Compound & Symmetry & System & experimental value & Theory & Remark & Result \\
\hline
TiNb2C2(01-15) slab & R-3m & - & - & DFT (r2SCAN) & on (01−15), with the saddle 0.66 eV below the gas & barrier to splitting gaseous H2O in r2SCAN 0.00 eV \\
Hf2NbMn8Al & P3m1 & - & - & DFT (r2SCAN) & - & largest atomic moment 3.84 μB; magnetisation 0.33 T; size of the spin polarisation at Fermi level 2 % \\
NbMoB & Cmcm & - & - & RPBE & +1.20 eV and −0.35 eV on other faces & adsorption energy of C by RPBE 1.24 eV \\
Sb2Se3 (antimony selenide) & R-3m & - & Sb2Se3 (orthorhombic, Pnma): density = 5.8 g/cm³ & HSE06+D3 & - & density 6.27 g/cm³; energy above competing phases 21 meV/atom \\
Mg4Te3S & Pmm2 & - & - & DD-RSH-CAM with spin-orbit coupling & - & computed band gap 3.2 eV \\
SrMg2Ga2N4 & Cm & - & SrMg2Ga2N4 (tetragonal, I4/m): density = 4.77 g/cm³ (173 K, calculated from X-ray cell) & hybrid DFT (HSE06) & - & computed least direct gap 3.01 eV; density 4.78 g/cm³; energy above competing phases -24 meV/atom \\
Ni5ZrO4(BO3)2 & Pmc21 & - & - & r²SCAN+U & - & shear modulus 70 GPa; Young's modulus 185 GPa \\
La2RhZn & Amm2 & - & - & DFT (r2SCAN) & - & formation energy -0.5 eV/atom \\
β-LiAsSe2 & - & - & - & DFT (r2SCAN) & - & formation energy -0.6 eV/atom \\
Ba2NbVO6 & I4/mmm & - & - & hybrid DFT (HSE06) & - & computed least direct gap 1.80 eV; density 6.50 g/cm³; energy above competing phases -14 meV/atom \\
Y2Ti2Co15(0001) slab & R-3m & - & - & DFT (r2SCAN) & - & surface energy 2.2 J/m2 \\
CdZnSe2(1 0 0) slab & P-4m2 & - & - & r²SCAN+rVV10 & - & surface energy 0.5 J/m2 \\
Ta2Mo3(1 1 0) slab & I4/mmm & - & - & r²SCAN+rVV10 & - & surface energy 3.3 J/m2 \\
Ti3Zn2In2 & Cmmm & - & - & DFT (r2SCAN) & - & density 6.89 g/cm³; energy above competing phases 24 meV/atom; cohesive energy 3.37 eV/atom; states at Fermi level 0.47 per eV per atom \\
AuZn4 & I4/m & (121) surface & - & DFT (r2SCAN) & - & surface energy 0.6 J/m2 \\
HfMoZn4(3 1 1) slab & F-43m & - & - & DFT (r2SCAN) & - & surface energy 2.0 J/m2 \\
Ag2CuSbS4 & I-42m & (112) surface & - & DFT (r2SCAN) & - & surface energy 0.3 J/m2 \\
Ba(C3H2O3N3)2·2H2O & P-1 & - & - & r²SCAN+rVV10 & - & magnetic moment 0.0 μB/atom \\
NiAsO3 & P-31m & - & - & HSE06, on the structure from r²SCAN+U, of the electrons alone, at long wavelengths & - & refractive index 1.972; birefringence 0.152 \\
YSc7B16 & P6/mmm & - & - & DFT (r2SCAN) & - & formation energy -0.9 eV/atom \\
Nb2WB2 & P4/mbm & - & - & DFT (r2SCAN) & - & density 10.60 g/cm³; energy above competing phases -6 meV/atom; cohesive energy 7.33 eV/atom; states at Fermi level 0.25 per eV per atom \\
Cs6InAs3 & P21/m & - & - & DFT (r2SCAN) & - & computed band gap 1.0 eV \\
BaMg15Cd8Te8Se16(0 1 0) slab & P1 & - & - & DFT (r2SCAN) & - & surface energy 0.3 J/m2 \\
In31TcTe16Se32 & Cm & - & - & r²SCAN+rVV10 & - & volume 34 Å³/atom \\